Computed values

- adsorbate-free Cu(111), surface Cu atom (bonded to 9 Cu, and to Si of the adsorbate; level with the adsorbate-free surface's top heavy atom) beside intact adsorbed SiF3, adsorbate coverage of 1.14 per nm²: r²SCAN on r²SCAN+rVV10 geometries ground-state QTAIM charge of Cu -0.23 e, Bader charge on Cu in the core-hole state, including the charge of the hole 0.32 e